With r²SCAN, we obtain for GaZn2Sc (space group P4/mmm, #123) a basal-plane ρe-ph at 300 K of 16.63 μΩ·cm, a c-axis ρe-ph at 300 K of 15.40 μΩ·cm, an EPC constant λ of 0.530 and an electron mean free path at 300 K of 6.238 nm. Calculations on ordered HfTa1.5Nb0.5N3 (space group P-6m2, #187) with GGA-PBEsol yield a near-Fermi-level density of states (DOS, window half-width ≈ 0.4 eV) of 0.265 states/eV per atom, a Hill shear modulus of 200.0 GPa, an aggregate Young's modulus Y (VRH) of 498.6 GPa, a C11 of 615.9 GPa, a C12 of 201.6 GPa and a C13 of 166.2 GPa. With LDA, we obtain for Co2LaB2 (space group I4/mmm, #139) (under 6 GPa) a near-Fermi-level density of states (DOS, window half-width ≈ 0.2 eV) of 0.409 states/eV per atom. With WC, we obtain for ZnPdRhMg (space group F-43m, #216) a calculated Eg of 0.00 eV. With r²SCAN, we obtain for Ca2MgZnGa4Al2 (space group C222) an average distance from Zn to its 8 nearest neighbors of 2.786 Å. With HSE, we obtain for GdTeF (space group P4/nmm, #129) a ΔHf of -2.72 eV atom⁻¹. Calculations on Ti4N (space group Pm-3m, #221) (lattice fixed to that of Zr4N) with LDA yield a net magnetization of 0.00 μB/atom. With EAM (force field), we obtain for AlPdMo3Ti3 (space group R3, #146) a Hill shear modulus of 61.67 GPa, an aggregate Young's modulus Y (VRH) of 164.2 GPa, a C11 of 230.8 GPa, a C12 of 107.9 GPa, a C13 of 136.5 GPa and a C33 of 236.6 GPa.